compound	symmetry	system	method	remark	result
monoclinic Y₃Cu₄Si₄	C2/m	substitutional cobalt on the copper site, 1 out of 12	DFT-PBEsol	doubtful	M_tot per cell 0.248 Bohr magnetons; largest on-site spin moment 0.183 Bohr magnetons
tetragonal AgInGeO₄	I4̄	neutral germanium vacancy, 28-site supercell	SOGGA11	-	M_tot per cell 2 Bohr magnetons; largest on-site spin moment 0.201 Bohr magnetons
trigonal CdZn₅SeTe₅	P3m1	substitutional iodine on the selenium site, 1 out of 4	DFT-PBEsol	doubtful	M_tot per cell 0.255 Bohr magnetons; largest on-site spin moment 0.010 Bohr magnetons
monoclinic K₂H₂FeOF₅	C2/c	substitutional strontium on the potassium site, 1 out of 8	r2SCAN+rVV10	-	M_tot per cell 19 Bohr magnetons; largest on-site spin moment 4.054 Bohr magnetons
orthorhombic V₂NbMoTe₈	Pmm2	substitutional tin on the vanadium site (site 1 of 2), 1 out of 4	rVV10	doubtful	M_tot per cell 3.82 Bohr magnetons
beta-MgMoO4	C2/m	Sb substituting for Mo (site 2 of 2), 1 in 4	DFT (LDA)	-	M_tot per cell 1 Bohr magnetons; largest on-site spin moment 0.247 Bohr magnetons
monoclinic Ga₂AlN₃	Pm	neutral gallium vacancy (site 1 of 4), 48-site supercell	DFT (LDA)	-	M_tot per cell 3 Bohr magnetons; largest on-site spin moment 0.718 Bohr magnetons
Na2CaSnBr6	R3	neutral H interstitial, 30-atom cell	LAK	-	M_tot per cell 1 Bohr magnetons; largest on-site spin moment 0.292 Bohr magnetons
triclinic CrPSe₄	P1̄	neutral selenium vacancy (site 2 of 4), 36-site supercell	DFT (LDA)	-	M_tot per cell 18 Bohr magnetons; largest on-site spin moment 3.175 Bohr magnetons
tetragonal LiF	I4/mmm	substitutional oxygen on the fluorine site, 25% O-doped, under -1.6% (001) epitaxial strain	DFT-PBEsol	-	M_tot per cell 1 Bohr magnetons; largest on-site spin moment 0.679 Bohr magnetons
ordered Hf₀.₆Zr₀.₄Se₂	-	substitutional vanadium on the zirconium site in a sheet, 1 out of 4	r2SCAN+D3(BJ)-ATM	doubtful: the moment doesn't fit the electron count, so bands are partly filled on this k-mesh	M_tot per cell 1.694 Bohr magnetons; largest on-site spin moment 1.830 Bohr magnetons
Cs5CuBi2	R-3m	neutral Bi-on-Cu antisite, 32-atom cell	DSH	-	M_tot per cell 2 Bohr magnetons; largest on-site spin moment 0.410 Bohr magnetons
RaSrHfSnO6	F-43m	Bi substituting for Hf, 1 in 4	revTPSS	-	M_tot per cell 0.926 Bohr magnetons; largest on-site spin moment 0.200 Bohr magnetons
orthorhombic Cs₄HBr₃	Cmmm	neutral hydrogen self-interstitial, 32-site supercell	DFT (LDA)	doubtful: the moment doesn't fit the electron count, so bands are partly filled on this k-mesh	M_tot per cell 0.785 Bohr magnetons; largest on-site spin moment 0.009 Bohr magnetons
monoclinic LuPb₂SbO₆	C2/m	neutral oxygen self-interstitial, 30-site supercell	DFT-r2SCAN	doubtful: the cell's symmetry or starting geometry may have kept it from a lower structure	M_tot per cell 2 Bohr magnetons; largest on-site spin moment 1.095 Bohr magnetons
monoclinic NiC₄N₂H₈O₄	C2/m	substitutional fluorine on the oxygen site, 1 out of 8	SCAN+rVV10	-	M_tot per cell 5 Bohr magnetons; largest on-site spin moment 1.675 Bohr magnetons
orthorhombic Cu₂ZnSnS₄	Pmn2₁	substitutional chlorine on the sulfur site (site 3 of 3), 1 out of 16	EV93	-	M_tot per cell 1.001 Bohr magnetons; largest on-site spin moment 0.225 Bohr magnetons
monoclinic YInGeS₄	P2₁	substitutional zirconium on the yttrium site, 1 out of 4	DFT (LDA)	doubtful: the moment doesn't fit the electron count, so bands are partly filled on this k-mesh	M_tot per cell 0.735 Bohr magnetons; largest on-site spin moment 0.264 Bohr magnetons
orthorhombic ordered MgS₀.₂₅Te₀.₇₅	Pmn2₁	substitutional antimony on the sulfur site, 1 out of 4	DFT-r2SCAN	-	M_tot per cell 1 Bohr magnetons; largest on-site spin moment 0.352 Bohr magnetons
monoclinic MgZrSi₂O₇	C2	neutral silicon vacancy, 33-site supercell	LDA+U	-	M_tot per cell 4 Bohr magnetons; largest on-site spin moment 0.808 Bohr magnetons
orthorhombic CoGeTe	Pbca	neutral tellurium-on-cobalt antisite defect, 24-site supercell	DFT-r2SCAN	doubtful: the moment doesn't fit the electron count, so bands are partly filled on this k-mesh	M_tot per cell 0.777 Bohr magnetons; largest on-site spin moment 0.288 Bohr magnetons
tetragonal In₅Al₂As₇	I4̄m2	substitutional zinc on the indium site (site 1 of 3), 1 out of 10	DFT-r2SCAN	doubtful	M_tot per cell 0.336 Bohr magnetons; largest on-site spin moment 0.049 Bohr magnetons
monoclinic Ti₂VO₅	C2/c	substitutional tin on the titanium site, 1 out of 8	DFT-r2SCAN	-	M_tot per cell 12 Bohr magnetons; largest on-site spin moment 2.016 Bohr magnetons
monoclinic PbMn₂I₆	C2/m	neutral iodine vacancy (next to 1 Mn and 2 Pb), 36-site supercell	rVV10	-	M_tot per cell 39 Bohr magnetons; largest on-site spin moment 4.529 Bohr magnetons
tetragonal ordered Cs₁.₅Rb₀.₅Te	P4̄m2	neutral cesium vacancy (site 2 of 3), 24-site supercell	DFT-r2SCAN	-	M_tot per cell 1 Bohr magnetons; largest on-site spin moment 0.159 Bohr magnetons
A-site-ordered perovskite YCr₄Cu₃O₁₂	-	substitutional tungsten on the chromium site, 1 out of 8	DFT-HSE06	doubtful	M_tot per cell 12 Bohr magnetons; largest on-site spin moment 2.783 Bohr magnetons
MgAgCl3	R-3	neutral Cl vacancy, 40-atom cell	DFT (LDA)	-	M_tot per cell 0.925 Bohr magnetons; largest on-site spin moment 0.144 Bohr magnetons
Y4AlSiNO8	P21/c	S substituting for N, 1 in 4	WC	-	M_tot per cell 1 Bohr magnetons; largest on-site spin moment 0.068 Bohr magnetons
trigonal Sn₃GeS₃Se₅	P3m1	neutral selenium vacancy (site 3 of 5), 48-site supercell	r2SCAN+rVV10	doubtful	M_tot per cell 0.125 Bohr magnetons; largest on-site spin moment 0.020 Bohr magnetons
rhombohedral RbScTl₂Cl₆	R3	substitutional zinc on the thallium site (site 1 of 2), 25% Zn substitution	HLE17	-	M_tot per cell 1.021 Bohr magnetons; largest on-site spin moment 0.358 Bohr magnetons
Mg₂MnI₆	-	neutral magnesium vacancy in a sheet, 36-site supercell	DFT-PBEsol	-	M_tot per cell 18 Bohr magnetons; largest on-site spin moment 4.440 Bohr magnetons
trigonal InGa₂P₃	P3m1	neutral gallium vacancy (site 3 of 4), 36-site supercell	DFT-r2SCAN	doubtful: the moment doesn't fit the electron count, so bands are partly filled on this k-mesh	M_tot per cell 0.875 Bohr magnetons; largest on-site spin moment 0.084 Bohr magnetons